Simulation summary

hexagonal LiSe (space group No. 194) | DFT-PBEsol (remark: doubtful: the gap is so narrow that the bands may be crossed or inverted) | calculated smallest direct gap 0.158 eV
Hf2Zr3O10 (space group I4/mmm), +2.25% biaxial strain in the (001) plane | DFT-PBE | calculated smallest direct gap 3.055 eV
VReTe4, nanosheet | DFT-r2SCAN | calculated smallest direct gap 0.805 eV
trigonal Ge3ZrSn2O9 (space group No. 164) | DFT-PBE | calculated smallest direct gap 2.290 eV